1. rutile GeO2 [P42/mnm], N on O's site, net spin 1 μB at charge +4 and 0 μB at charge +3, in a metastable form at charge +3: DD-r2SCAN (remark: it has rearranged away from the named sites; the same atoms are lower as another defect; one charge is never the lowest (negative U)) transition level above valence band (+4/+3) 1.26 eV, transition level below conduction band (+4/+3) 3.74 eV
2. 2H-AlN, point defect Ir_Al, net spin 0 μB at charge +2 and 1 μB at charge +1: HSE06 hybrid DFT transition level above valence band (+2/+1) 1.59 eV, transition level below conduction band (+2/+1) 4.01 eV
3. 4H-SiC [P63mc], Mg on Si's site next to interstitial C, on the quasi-cubic site of Si, net spin 0 μB at charge +2 and 1 μB at charge +1, in a metastable form at charge +2: HSE06 hybrid DFT (remark: it has rearranged away from the named sites; the same atoms are lower as another defect) transition level above valence band (+2/+1) 0.37 eV, transition level below conduction band (+2/+1) 2.77 eV
4. Zn substitutional at the Hf site of freestanding single-layer 1T-HfS₂: dielectric-dependent range-separated hybrid r2SCAN (remark: one charge is never the lowest in HSE06 (negative U); such values missed their lab check) transition level above valence band (+2/+1) 0.97 eV, transition level below conduction band (+2/+1) 2.08 eV, transition level relative to the vacuum level (+2/+1) -6.52 eV, transition level above valence band (+1/0) 0.51 eV, transition level below conduction band (+1/0) 2.54 eV, transition level relative to the vacuum level (+1/0) -6.98 eV